Compound, Case, Theory, Remark, Gibbs energy barrier at 80 °C (largest rise from the reactants or any minimum reached first) [kJ/mol], "Log10 of the Eyring rate per bond in s⁻¹ (80 °C, 1 mol/L of etchant)"
Si–O bond cleavage in SiF3-OSi(OSiH3)3 (a cluster model of SiO2) by HF in aqueous solution, "associative pathway, 3 additional explicit waters, etchant concentration 1 mol/L", ωB97M-V/SMD//B3LYP-D4, this method missed its lab check; the change with temperature is unreliable, 41.0, 6.8
Si–C bond-breaking reaction of Si(CH2SiH3)F2-CH2SiH3 (a cluster modeling SiC or SiCO) with HF2⁻ in water, "associative pathway, 3 additional explicit waters, etchant concentration 1 mol/L", ωB97M-V/SMD//B3LYP-D4, this method missed its lab check; the change with temperature is unreliable, 147.4, -8.9
Si–N bond rupture upon HF attack on the silicon nitride model compound Si(NH2)3-NHSi(OH)3 in aqueous media, "associative pathway, 3 additional explicit waters, etchant concentration 1 mol/L", ωB97M-V/SMD//B3LYP-D4, "this method missed its lab check; the change with temperature is unreliable; probably overstates the barrier, as another protonated group would leave first; ωB97M-V's Si-N barriers are far below those from measured etch rates", 42.4, 6.6
the aqueous cleavage of the Si-F bond of Si(OSiH3)3-F (a cluster model of fluorinated SiO2) by HO2⁻ (keeping its O-O bond), "3 further explicit waters, etchant at 1 mol/L, associative path", ωB97M-V/SMD//B3LYP-D4, this method missed its lab check; the change with temperature is unreliable, 37.2, 7.4